Calculated properties

We ran PBEsol on the (0001) surface of Fe4CoAl2 in R-3m (11.5 Å film) and found that its surface formation energy is 3.18 J m⁻².

When neutral Vac_{As} (site 2 of 3) in Ga5AlP3As3 in P3m1 (supercell of 36 atoms) is calculated with EV93 (remark: doubtful), the total magnetic moment per cell is 1.001 Bohr magnetons and the maximum spin magnetic moment on a single atom is 0.127 Bohr magnetons.

We ran BEEF-vdW on a thin (001)-oriented layer of BaSr (~10 Å thick, outermost Ba replaced by La) and found that its vacuum work function is 2.83 eV.

When a (010)-oriented Pb3CdSSe3 surface in Cm (t_film = 8.4 Å) is calculated with HSE06, the computed energy band gap is 2.13 eV.

When a (100)-oriented Ti2Pd2In surface in P4/mbm (t_film = 7.4 Å) is calculated with r2SCAN+SOC, the surface formation energy is 1.83 J m⁻².

We ran HSE06 on Au12In3Sb in Fmm2 and found that its density of states within about 0.4 eV of the Fermi energy is 0.246 states/eV per atom.

When Ca2Ga2O5 in Ima2 is calculated with GW (G0W0 from r2SCAN), the computed max. energy gap near E_F is 4.344 eV and the computed E_LUMO − E_HOMO is 4.344 eV.

When Y3Sn4 in Cmcm is calculated with SG4, the atomic volume is 26.4 A^3/atom.

When the (111) surface of Hf6In2S in Fm-3m (15.8 Å film) is calculated with PBEsol, the vacuum work function is 4.09 eV.

We ran PBEsol on MoWPd2Pt2 in Pmm2 and found that its density of states within about 0.4 eV of the Fermi energy is 0.573 states/eV per atom and its mixing energy relative to MoWPt4 and MoWPd4 in the Pmmn structure is -21.95 meV/atom.

We ran HSE06 on W3Si4 in I4/mmm and found that its density of states within about 0.4 eV of the Fermi energy is 0.164 states/eV per atom.

We ran vdW-DF-cx on the (100) surface of Sc2Cr2CSi2 in C2/m (12.7 Å film) and found that its vacuum work function is 3.41 eV.

When neutral Vac_{Te} (site 1 of 8) in MgCd6HgTe8 in P1 (supercell of 32 atoms) is calculated with HSE06, the computed max. energy gap near E_F is 1.478 eV and the computed E_LUMO − E_HOMO is 1.478 eV.

We ran PBEsol on neutral Vac_{Mo} in WMoCuAl5 in P4/mmm (supercell of 32 atoms) and found that its density of states within about 0.4 eV of the Fermi energy is 0.246 states/eV per atom.

We ran r²SCAN on a (001)-oriented Ta3Zn2N surface in P4_132 (t_film = 5.2 Å) and found that its ionization energy is 3.90 eV.

When the (0001) surface of Pu2O3 in P-3m1 (11.7 Å film) is calculated with MACE-MPA-0 (machine-learned potential), the surface formation energy is 0.77 J m⁻².